- TaNbSiC3 [P3m1], on the lattice of TaCrSiC3: hybrid DFT (HSE06) lowest optical-branch frequency at the BZ center (negative for an imaginary mode) 65.75 cm-1
- monoclinic LaBrClI [Pm], under +2.25% shear between [100] and [010]: SevenNet-l3i5 (machine-learned potential) lowest optical-branch frequency at the BZ center (negative for an imaginary mode) 49.63 cm-1
- monoclinic SrCaBi₄O₈ [Cm], -1.2% isotropic strain within the (100) plane: PET-OMAD-S+D3(BJ) (machine-learned potential) (remark: without LO-TO splitting) highest Γ-point phonon frequency 650 cm-1
- Zr2O [P-3m1]: r²SCAN+SOC density of states N(E) averaged over approximately E_F ± 0.2 eV 0.296 states/eV per atom
- rhombohedral Sr₂SCl₂ [R3̄m]: r²SCAN+D3(BJ) CBM effective mass 0.70 mₑ
- orthorhombic CuSb₂ [Pnnm]: r²SCAN+SOC calculated energy band gap 0.0 eV
- monoclinic In₃GaAlAs₅ [Cm]: r²SCAN-L CBM effective mass 0.03 mₑ
- monoclinic B₃AlP₃Sb [Cm]: DD-r²SCANH calculated smallest valence-to-conduction band gap at the same k-point 1.082 eV